Calculated properties

aqueous cleavage of the Si-Ge bond of SiH-Ge at a corner of a ten-atom cage cut from silicon and capped with H, as on a (111) face, with Si elsewhere (a cluster model of SiGe) by HF2⁻, 3 further explicit waters, etchant at 1 mol/L, associative path by ωB97M-V/SMD//B3LYP-D4 (remark: this method missed its lab check; rough, as its top isn't a saddle; ωB97M-V's barriers for Ge and SiGe are far above those from measured etch rates) -> maximum Gibbs energy rise from the reactants or any minimum to a later transition state at 25 °C 87.4 kJ mol⁻¹, log₁₀(k_TST/s⁻¹) per bond (25 °C, [etchant] = 1 M) -2.5, log_10 of the per-bond second-order Eyring rate constant (M⁻¹ s⁻¹) at 25 °C in the dilute limit -2.5
reaction Co(acac)2* → Co(CH3C(O)CHC(CH2)O)(acac)* + H* on Si-terminated CoSi2(111) precovered with 2.7 acac per nm², 1.49 nm² cell, acac: acetylacetonate by harmonic transition-state theory on RPBE//rev-vdW-DF2 (remark: the barrier may be far too high, as the path may not begin at the reactant's lowest pose; the surface itself rearranges; the layer rearranges into a higher form than its reference, and a lower one may exist; the search may have missed a lower arrangement of the layer; may be too fast, as any rise to the separated fragments isn't counted) -> log10 of the reactive sticking probability at 300 °C, assuming no blocking by the layer -30.5
precursor complex in the gas-phase ligand metathesis of SnCl₂ with Al(C₂H₅)₃ giving Sn(C₂H₅)Cl and Al(C₂H₅)₂Cl, singlet by ωB97X-D3(BJ) -> ΔS(298 K, 1 bar) relative to separated reactants -182.5 J/(mol K), Sn–C bond length (additional bond between the reactants) 3.10 Å, MBO of the extra Sn–C bond between the two reactants 0.13, Hirshfeld fragment charge (first reactant) 0.17 e
aqueous cleavage of the Si-O bond of Si(OH)₃-OB(OH)₂ (a cluster model of borosilicate glass) by HF with HCl, 3 further explicit waters, etchant at 1 mol/L, its parts already together, associative path by LC-ωPBE-D3(BJ)/SMD//B3LYP-D4 (remark: this method missed its lab check) -> maximum Gibbs energy rise from the reactants or any minimum to a later transition state at 25 °C 56.9 kJ mol⁻¹, log10 k (Eyring, per bond, k in s⁻¹, 25 °C, 1 M preassociated etchant) 2.8
vacant As site close to the coherent, pseudomorphic In₀.₅Al₀.₅As/In₀.₅Ga₀.₅As(001) interface, 2.2 Å into the In0.5Al0.5As from interface 1, at a site bonded to 2 Al + 2 In by TASK (remark: one site in one model; the same calculation in HSE06 missed its lab check) -> energy of the +1/-1 transition level relative to the valence-band edge of In₀.₅Ga₀.₅As 0.67 eV
wurtzite gallium(III) nitride, iron at an interstitial site, net spin 5 μB at charge +3 and 4 μB at charge +2 by DD-r²SCAN -> trap level Et − Ev (3+/2+) 0.45 eV, trap depth Ec − Et (3+/2+) 3.24 eV
C in Fd-3m, Mg on C's site next to N on C's site, in its lowest form at each charge by DFT-HSE06 -> trap level Et − Ev (1+/0) 1.31 eV, pressure coefficient of ε(+1/0) − EV 0 meV/GPa, d[EC − ε(+1/0)]/dP 5 meV/GPa
amorphous Ga-Zn oxide (Ga:Zn = 5:1), O atom (bonded to 2 Ga and 1 Zn; 3.23 Å from the defect) at an O vacancy holding two H (charge +2; as one H on metal and a hydroxyl; the missing O was bonded to 3 Ga; nearest metals Ga at 1.8 Å, Ga at 2.0 Å, Ga at 2.2 Å, Ga at 3.1 Å and Zn at 3.6 Å) by HSE06 on r²SCAN geometries (remark: such values missed their lab check; a learned potential made the glass) -> ¹⁷O C_Q 4.57 MHz
hafnon (hafnium orthosilicate), complex of an yttrium atom occupying a hafnium lattice site and a phosphorus atom occupying a silicon lattice site, charge -1, spin 1/2, about C1 symmetry, nucleus: O with 1 P at 1.61 Å and 2 Hf at 2.19 to 2.30 Å, 1.61 Å from the atom with the most spin by DFT-HSE06 (remark: this charge is never the stable one) -> smallest-magnitude principal value of the ¹⁷O hyperfine tensor -23.5 MHz, ¹⁷O principal hyperfine coupling constant (middle by magnitude) -23.8 MHz, largest-magnitude principal value of the ¹⁷O hyperfine tensor -40.5 MHz, core correction A1c to the ¹⁷O Fermi-contact hyperfine coupling 3.66 MHz
reaction of Si(CH₃)(OH)₃ with H₂O to form Si(OH)₄ and CH₄ in the gas phase by r²SCAN-D4//ωB97X-D3(BJ) -> ΔHr(T = 298 K) -116.6 kJ mol⁻¹
monoclinic hafnium dioxide in P2₁/c, #14, complex of a tin atom occupying a hafnium lattice site and a niobium atom occupying a hafnium lattice site, charge 0, spin 1/2, about C1 symmetry, nucleus: Hf with 7 O at 2.05 to 2.26 Å, 4.04 Å from the atom with the most spin by DD-PBE0 on HSE06 geometries (remark: hardly checked against measurements for such a metal; the isotropic part lacks core polarization) -> Hf-177 isotropic HFCC 5.38 MHz, ¹⁷⁷Hf dipolar HFC A_dip (A∥ = A_iso + 2A_dip) 0.55 MHz
Ir atom dissolved interstitially in amorphous SiBCN with 8% H content, charge 0, mean over cells by DD-PBE0 on r²SCAN geometries (remark: not checked against measurements; the glass is a bond-switching model; the guest binds to a flaw of the glass in some cells; charge or spin leaves the guest in some cells; may be too low, as a lower state was found; a lower path may be missing) -> overall barrier to travel 10 Å from the most stable position 5.06 eV
Mo(CO)₅⁺ + pyridine + 2 e⁻ channel of gas-phase electron-impact ionization of Mo(CO)₅(py), py: pyridine by ωB97M-V//ωB97X-D3(BJ) (remark: not checked against measurements; far from the other functionals) -> thermodynamic threshold energy at 0 K 9.20 eV
dissociation of adsorbed CH₃N(CH₂)CH₂ into CH₃N(CH)CH₂* and H* on Al-terminated NiAl(100) by optB88-vdW//rev-vdW-DF2 (remark: the same calculation in rev-vdW-DF2 missed its lab check) -> forward activation barrier from the adsorbed reactant 1.21 eV
amorphous In-Ga-Zn oxide (In:Ga:Zn = 1:1:4), In atom (bonded to 4 O; to 5 O without the defect; 1.59 Å from the defect) at an O vacancy with one H 3.8 Å away (charge -1; as H on metal; the missing O was bonded to 1 In, 1 Ga and 2 Zn; the metals nearest to the vacant site are Zn at 1.6 Å, In at 1.6 Å, Zn at 2.1 Å, Zn at 2.4 Å and Ga at 2.9 Å) by DFT-r2SCAN (remark: such values missed their lab check, which had only other elements; a learned potential made the glass; it may ionize in a larger cell; metals trap two of the electrons, and in HSE06 such forms are almost never as stable as charge +1; the sign means little, as η is near 1) -> ¹¹⁵In NMR quadrupolar coupling parameter C_Q -206 MHz, EFG asymmetry parameter η 0.98
antiparallel heterostructure with CdI₂-type ZnBr₂ as the upper layer and PtSe₂ as the lower layer, AbC BaC stacked, sites lettered from the bottom, anions in capitals, strained to a common lattice by DFT (LDA) (remark: not checked against measurements) -> theoretical band-gap energy 1.40 eV
Ge4SeS3 in P-1, Sb on Se's site, an ordered alloy by DD-RSH-CAM -> nearest-neighbor Sb-S distance (charge state +1) 2.60 Å, off-center distance of the Sb dopant, charge state +1 0.63 Å, nearest-neighbor Sb-Ge distance (charge state 0) 2.70 Å, off-center distance of the Sb dopant, charge state 0 0.06 Å, nearest-neighbor Sb-Ge distance (charge state -1) 2.68 Å, off-center distance of the Sb dopant, charge state -1 0.16 Å
the reaction AlF* + H* → Al* + HF* on Pt(111) by rev-vdW-DF2 (remark: this method puts whole depositions too far uphill) -> energy change of the surface reaction, each species adsorbed on its own 2.33 eV
the transition state of the gas-phase ligand exchange MoI4 + SiH(CH3)3 → MoHI3 + SiI(CH3)3, triplet path by ωB97X-D3(BJ) -> absolute value of the imaginary frequency 127 cm-1, Mo–Si bond length (additional bond between the reactants) 2.96 Å, MBO of the extra Mo–Si bond between the two reactants 0.31, Hirshfeld fragment charge (first reactant) -0.10 e, net unpaired spin population on the atoms from the first reactant 1.98
a-SiO₂ at a surface coverage of 4.1 OH/nm², reaction O-SiMe2Cl* + H2O → O-SiMe2(OH)* + HCl (co-reactant's ligand exchange; following O-H* + SiMe2Cl2 → O-SiMe2Cl* + HCl; the grafted Si is bonded to one O of the surface), 1.45 nm² cell by transition-state theory on rev-vdW-DF2//r²SCAN+rVV10 (remark: r2SCAN+rVV10 missed its lab check on barriers; one patch of a glass that a learned potential made) -> log10 of the barrier-crossing rate in s⁻¹ per vacant site from the gas phase at 100 °C and 1 Torr -6.5, log10 of the barrier-crossing rate in s⁻¹ per vacant site from the gas phase at 200 °C and 1 Torr -5.0, log10 of the barrier-crossing rate in s⁻¹ per vacant site from the gas phase at 300 °C and 1 Torr -4.0, log10 of the barrier-crossing rate in s⁻¹ per vacant site from the gas phase at 400 °C and 1 Torr -3.3, log10 of the rate constant (s⁻¹) for reaction from the adsorbed state at 100 °C -3.0, log10 of the rate constant (s⁻¹) for reaction from the adsorbed state at 200 °C -0.3
missing In atom near the Al₂O₃/InP(001) interface, In-terminated on the InP side, 9.4 Å into the InP from interface 2, the lower cation-terminated (001) face of InP against Al2O3, at a site bonded to 4 P, Fermi level at the VBM of InP, against tetragonal In by HISS (remark: one site in one model; a hybrid's energy for a metal is a doubtful reference; not checked against measurements) -> E^f (q = -2) 6.79 eV, E^f (q = -3) 8.11 eV
diplatinum silicide in I4/mmm, #139, isolated 1.65 nm thick (101) slab, 15 atomic layers, both faces Pt-terminated and cut 0.82 Å above the next Si layer, 300 K, current along [010], by projection on atomic spheres by DFT-r2SCAN -> fraction of the ballistic conductance carried by layer 1 from the top (Pt) 9.9 %, fraction of the ballistic conductance carried by layer 2 from the top (Si) 2.0 %, fraction of the ballistic conductance carried by layer 3 from the top (Pt) 8.9 %, fraction of the ballistic conductance carried by layer 4 from the top (Pt) 8.7 %, fraction of the ballistic conductance carried by layer 5 from the top (Si) 1.5 %, fraction of the ballistic conductance carried by layer 6 from the top (Pt) 8.9 %
amorphous ternary oxide containing gallium and zinc in a mole ratio of 2 to 1, O atom (bonded to 1 Ga and 2 Zn at 1.81 to 2.03 Å), defect-free, quenched sample 6 by HSE06 on r²SCAN geometries (remark: such values missed their lab check; a learned potential made the glass) -> ¹⁷O C_Q 4.12 MHz
ordered Hf₀.₅Zr₀.₅O₂ in Pc, #7, complex of hydrogen at an interstitial site and a tungsten atom occupying a hafnium lattice site, polar orthorhombic phase, Hf and Zr in alternate (001) planes, charge -1, spin 1, about C1 symmetry, nucleus: Zr with 7 O at 2.04 to 2.26 Å, 3.41 Å from the atom with the most spin by DFT-HSE06 (remark: not checked against measurements) -> ⁹¹Zr quadrupole coupling constant CQ 22.7 MHz, EFG asymmetry parameter η 0.71
F-43m InAs host with calcium incorporated at 3.12% of the indium lattice positions (5.6×10²⁰ cm⁻³), periodic array of neutral dopants, at the undoped r2SCAN+rVV10 lattice, no spin-orbit coupling by LAK on r²SCAN geometries (remark: not checked against measurements) -> host-core-aligned shift of the valence band maximum (VBM) with doping 0.021 eV, spectral weight PKm(k) of the valence band edge state 97 %, projection of the VBM state onto Ca 1.6 %, CBM shift upon doping, with host-core alignment 0.107 eV, CBM spectral weight 93 %, calcium character of the conduction band edge 0.1 %
In₂O₃ in the amorphous phase, O atom (bonded to 3 In; 3.37 Å from the defect) at an O vacancy holding one H (charge +1; as H on metal; the missing O was bonded to 4 In; nearest metals In at 2.0 Å, In at 2.4 Å, In at 2.5 Å, In at 2.6 Å and In at 3.4 Å) by DFT-r2SCAN (remark: not checked against measurements; a learned potential made the glass; without the cell's charged background, about 0.2 eV higher per unit of positive charge; with the core hole its sign may differ) -> initial-state O 1s core-level binding energy shift relative to the O average in the defect-free film -0.11 eV, initial-state O 1s core-level binding energy shift relative to the same atom in the defect-free structure 0.01 eV
W(110) (clean surface), C atom (bonded to 2 H and 2 C, and to W of the surface) of intact adsorbed tricarbonyl(1,3-cyclohexadiene)ruthenium, coverage 0.88 per nm² by RPBE ΔSCF on r²SCAN+rVV10 geometries (remark: not checked against measurements; partly dissociated, with a bond stretched by over 18%) -> core-level C 1s binding-energy shift (relative to C bonded to 2 H and 2 C in gaseous Ru(chd)(CO)3, after adding the adsorbate-free surface's work function) -0.77 eV
amorphous In-Ga oxide (In:Ga = 1:5), O atom (bonded to 1 In and 2 Ga; 3.85 Å from the defect) at interstitial H (charge +1; as a hydroxyl; nearest metals Ga at 2.3 Å, Ga at 2.5 Å, In at 2.5 Å, Ga at 2.6 Å and Ga at 3.0 Å) by HSE06 on r²SCAN geometries (remark: such values missed their lab check; a learned potential made the glass) -> ¹⁷O C_Q 5.09 MHz
MnCl2(10-14), reaction Mn* + Cl* + CF3COOH(g) → Mn(CF3COO)* + HCl(g) at a top Mn atom (originally bonded to 5 Cl), 1.58 nm² cell by rev-vdW-DF2//r²SCAN+rVV10 (remark: not checked against measurements) -> reaction energy ΔE for taking up the ligand 0.18 eV
uncovered Ru(0001) surface, reaction CoCp2 → Co(C5H5)* + C5H5* (dissociative adsorption), 1.01 nm² cell by r²SCAN+rVV10 (remark: the saddle may be that of another motion) -> q_Bader of the reacting Co atom at the TS 0.75 e
4H-polytype SiC(0001) with every topmost Si atom bearing one OH, ordered monolayer of the silanetriol C6H7F9O3Si (O-H* + R-Si(OH)3 → O-Si(OH)2R* + H2O, R = 1H,1H,2H,2H-perfluorohexyl), 2.44 molecules per nm², 1 per cell by rev-vdW-DF2 (remark: not checked against measurements; on the hexagonally stacked one of this polytype's two terraces; the silanes aren't cross-linked) -> ΔE_rxn per molecule (vs uncoated surface + gas, negative if favourable) -1.02 eV, area-normalized reaction energy with respect to the uncoated substrate and the vapor (negative values favorable) -2.5 eV/nm²
Ni₂Al₃ in P-3m1, #164, vacancy-mediated migration of cadmium, starting from Cd on Ni's site and a vacancy of Ni, whose lowest pair has Cd moved to Al's site by optB86b-vdW on r²SCAN geometries (remark: not checked against measurements; an upper bound; activation energies built on it missed their lab check) -> Em in the (001) plane 2.36 eV, upper bound on the 3D migration barrier 2.72 eV, highest transition-state energy among the impurity hops, referenced to the ground-state impurity–vacancy complex 1.96 eV